Calculated properties

orthorhombic W2Cr3Mo in Amm2 by r²SCAN -> lattice parameter along the a axis 4.261 angstrom, lattice constant b 4.263 angstrom, c lattice constant 9.044 angstrom, density 12.53 g cm⁻³, average nearest-neighbour interatomic distance 2.581 angstrom
cubic TiFeIrZn in F-43m by r²SCAN (remark: doubtful) -> lattice parameter along the a axis 6.034 angstrom, density 10.93 g cm⁻³, average nearest-neighbour interatomic distance 2.613 angstrom
monoclinic Na2Ga2O2SSe in Pm, +2% isotropic strain within the (001) plane by r²SCAN -> lattice parameter along the a axis 5.760 angstrom, lattice constant b 3.809 angstrom, c lattice constant 7.125 angstrom, density 3.489 g cm⁻³, average nearest-neighbour interatomic distance 2.107 angstrom, shortest Na nearest-neighbour distance 2.351 angstrom
rhombohedral Ni2PtAg3Bi6 in R-3, -1% isotropic strain within the (0001) plane by r²SCAN -> lattice parameter along the a axis 7.466 angstrom, c lattice constant 17.20 angstrom, density 11.34 g cm⁻³, average nearest-neighbour interatomic distance 2.765 angstrom, shortest Pt nearest-neighbour distance 2.833 angstrom, d_max from Pt to its first coordination shell 2.868 angstrom